Computed values

crystal; symmetry; system; theory; calculated band gap Eg [eV]; expt.
zinc-blende BeSe; -; shear strain of +4.5% between the [110] and [001] directions; GGA-PBE; 2.47; unstrained BeSe (F-43m): band gap 4.2 eV
NaAlMo2O8; P-3m1; pressurized to 1.5 GPa; HSE06@PBE; 5.68; NaAlMo2O8 (monoclinic, C2/c) at ambient pressure: optical gap 4.5 eV (ceramic, diffuse reflectance)